Simulation summary

* tetragonal PbTiO3(100) with a cubic PtSn2(111) overlayer, lattice match 2: r2SCAN+rVV10 with HSE06 band edges (remark: this method failed a lab check: a barrier's change between two metals on one substrate) n-type Schottky barrier height 0.463 eV, p-type Schottky barrier height 2.39 eV
* Pm-3n Nb3Au(111) on Pmn21 AgCu2PS4(010): r2SCAN+rVV10 with HSE06 band edges (remark: this method failed a lab check: a barrier's change between two metals on one substrate) n-type Schottky barrier height 1.75 eV, p-type Schottky barrier height 0.747 eV
* Pt2Ge on AlGaAs2(001): r2SCAN with HSE06 band edges (remark: this method failed a lab check: a barrier's change between two contacts on one III–V crystal; this method failed a lab check: a barrier's change between two nitrides or other such compounds on Si or Ge) n-type Schottky barrier height 0.945 eV, p-type Schottky barrier height 0.794 eV
* rock-salt MgO(100) with a hexagonal Ti(10-10) overlayer: r2SCAN+rVV10 with HSE06 band edges (remark: this method failed a lab check: a barrier's change between two metals on one substrate) n-type Schottky barrier height 2.21 eV, p-type Schottky barrier height 4.49 eV
* Pm-3m CuAu3(111) on P41212 SiO2(101): r2SCAN+rVV10 with HSE06 band edges (remark: this method failed a lab check: a barrier's change between two metals on one substrate) n-type Schottky barrier height 3.67 eV, p-type Schottky barrier height 3.89 eV
* P63mc MoN(10-10) on R-3m CaCN2(01-12): r2SCAN+rVV10 with HSE06 band edges (remark: this method failed a lab check: a barrier's change between two metals on one substrate) n-type Schottky barrier height 2.03 eV, p-type Schottky barrier height 2.82 eV
* P-6m2 WN(10-10) on Ia-3 Mg3P2(110): r2SCAN+rVV10 with HSE06 band edges (remark: this method failed a lab check: a barrier's change between two metals on one substrate) n-type Schottky barrier height 0.896 eV, p-type Schottky barrier height 1.33 eV
* cubic Cu3NbSe4(100) with a fcc Ag(100) overlayer: r2SCAN+rVV10 with HSE06 band edges (remark: this method failed a lab check: a barrier's change between two metals on one substrate) n-type Schottky barrier height 0.658 eV, p-type Schottky barrier height 1.49 eV